{"compound": "orthorhombic F3NS", "space_group": "Pnma, No. 62", "system": "at a pressure of 4 GPa", "method": "rev-vdW-DF2", "hole effective mass (harmonic mean over directions) [mₑ]": 2.094}
{"compound": "trigonal AgAuPd2Sn2", "space_group": "P3m1, No. 156", "method": "PET-OMat-S (machine-learned potential)", "min. optical phonon freq. at Γ (imag. as negative) [1/cm]": 42.84}
{"compound": "hexagonal AsCNbZr", "space_group": "P63mc, No. 186", "method": "DFT-HSE06", "calculated E_g [eV]": 0.00}
{"compound": "tetragonal GaMnSr", "space_group": "P4/nmm, No. 129", "method": "PBEsol+SOC", "magnetic moment per atom [μB per atom]": 1.03}